HISS predicts that Hf<sub>3</sub>TiIn in Cmcm, No. 63 has a N(E) within ~0.2 eV of E<sub>F</sub> of 0.608 states/eV per atom. r2SCAN+SOC gives the (100) surface plane of Ta<sub>3</sub>Mo<sub>5</sub> in I4mm, No. 107 (film 4.5 angstroms in thickness) a N(E) within ~0.2 eV of E<sub>F</sub> of 1.177 states/eV per atom.